DFT results

Q: What does CCSD(T) (Psi4, basis: cc-pV(T+d)Z) give for CHF insertion into H3Si-SiH2CH3?
A: The reaction energy E_rxn is -338.79 kJ mol⁻¹.

Q: What does MP2 (PySCF, basis: jun-cc-pV(Q+d)Z) give for Al(CH3) insertion into H3C-SiH3?
A: The reaction energy E_rxn is -116.64 kJ mol⁻¹.

Task: estimate the CCSD(T) (PySCF, basis: cc-pV(T+d)Z) result for AlCl insertion into Cl2HSi-OH.
Answer: reaction energy E_rxn -80.31 kJ mol⁻¹

Task: estimate the CCSD(T) (Psi4, basis: cc-pV(T+d)Z) result for the insertion of SiH2 into Cl2HSi-Cl.
Answer: reaction energy E_rxn -203.36 kJ mol⁻¹

Task: estimate the CCSD(T) (PySCF, basis: cc-pV(T+d)Z) result for AlBr insertion into H3C-SiH3.
Answer: reaction energy E_rxn -63.40 kJ mol⁻¹

Q: What does CCSD(T) (PySCF, basis: cc-pV(T+d)Z) give for Ga(CH3) insertion into H3C-SiH3?
A: The reaction energy E_rxn is -55.59 kJ mol⁻¹.

Q: What does MP2 (Psi4, basis: jun-cc-pV(Q+d)Z) give for SiF2 insertion into H3Si-OH?
A: The reaction energy E_rxn is -168.19 kJ mol⁻¹.

Task: estimate the CCSD(T) (PySCF, basis: cc-pV(T+d)Z) result for SiH(NH2) insertion into H3C-SiH3.
Answer: reaction energy E_rxn -140.84 kJ mol⁻¹

Q: What does CCSD(T) (Psi4, basis: cc-pV(T+d)Z) give for the oxidative addition of the H3Si–F bond to Si(NH2)(SiH3)?
A: The reaction energy E_rxn is -159.58 kJ mol⁻¹.

Q: What does CCSD(T) (Psi4, basis: cc-pV(T+d)Z) give for the oxidative addition of the H3Si–Cl bond to GeH(NH2)?
A: The reaction energy E_rxn is -74.29 kJ mol⁻¹.